formula & space group & case & theory & remark & quadrupolar coupling constant of ⁹¹Zr [MHz] & η$_{EFG}$ & spin density integrated over the atom's Voronoi cell [electrons] & atomic s spin population ρ$_s$ (PAW sphere) [electrons] & integrated p spin density inside the atomic PAW sphere [electrons] & d-projected spin magnetization within the atom's PAW sphere [electrons] \\
\hline
monoclinic ZrO2 & P21/c & Y on Zr's site, charge 0, spin 1/2, about C1 symmetry, nucleus: Zr with 7 O at 2.05 to 2.25 Å, 2.17 Å from the atom with the most spin & HSE06 hybrid DFT & a lower, rearranged state exists & 17.5 & 0.57 & -0.015 & -0.003 & -0.001 & -0.011 \\